r²SCAN+rVV10 predicts that a surface O atom (bonded to Zn, and to Si of the adsorbate; accepting an H bond from O; 0.6 Å above the adsorbate-free surface's top heavy atom) beside reacted SiHCl3 (split into Cl2HSi (on O) and Cl (on Zn)) on hydroxylated wurtzite ZnO(0001), with 5.6 bridging OH per nm² (coverage 0.92 per nm²) (remark: the slab has an unscreened polarization field; other products may be lower) has an O-Zn bond distance of 1.96 Å, a bond length between surface O and adsorbate Si of 1.57 Å and a r(H···A) as hydrogen-bond acceptor from O–H of 1.69 Å.